DFT results

* Na adatom on a freestanding h-BN monolayer: r²SCAN+rVV10 (remark: a further charge may be stable) stable charge state at midgap Fermi level 0.00 e
* Ta substitutional at the Mo site of freestanding single-layer 2H-MoS$_2$: dielectric-dependent range-separated hybrid r²SCAN stable charge state at midgap Fermi level -1 e, most positive stable charge state 1 e, lowest thermodynamically stable charge state -1 e
* adatom of W on the Se face of free-standing Janus 2H-WSSe monolayer: HSE06 stable charge state at midgap Fermi level 0.00 e, most positive stable charge state 1 e, lowest thermodynamically stable charge state 0.00 e
* an adatom of H on free-standing monolayer WS2 (2H) under 2% biaxial tension: rev-vdW-DF2 stable charge state at midgap Fermi level 1 e
* substitutional defect N_Se in an unsupported 1T-PtSe$_2$ sheet one monolayer thick: dielectric-dependent range-separated hybrid r²SCAN (remark: a charge is only barely stable) stable charge state at midgap Fermi level 0.00 e, most positive stable charge state 1 e, lowest thermodynamically stable charge state -1 e
* Si_i (intralayer) in free-standing monolayer 2H-WSe$_2$: rev-vdW-DF2 stable charge state at midgap Fermi level 0.00 e
* Ag substitutional at the Se site of freestanding single-layer 2H-MoSe$_2$: r²SCAN+rVV10 stable charge state at midgap Fermi level 0.00 e
* adatom of F on the Se face of free-standing Janus 2H-MoSSe monolayer: HSE06 stable charge state at midgap Fermi level -1 e, most positive stable charge state 1 e, lowest thermodynamically stable charge state -1 e
* Cr_i (intralayer) in free-standing monolayer 2H-MoTe$_2$: dielectric-dependent range-separated hybrid r²SCAN stable charge state at midgap Fermi level 0.00 e, most positive stable charge state 1 e, lowest thermodynamically stable charge state -1 e
* Au adatom on free-standing monolayer GeSe (puckered): rev-vdW-DF2 stable charge state at midgap Fermi level -1 e
* substitutional defect Ni_Hf in an unsupported 1T-HfS$_2$ sheet one monolayer thick: HSE06 stable charge state at midgap Fermi level -1 e, most positive stable charge state 1 e, lowest thermodynamically stable charge state -2 e
* an adatom of O on free-standing monolayer antimonene (buckled honeycomb): HSE06 stable charge state at midgap Fermi level 0.00 e, unique stable charge state 0.00 e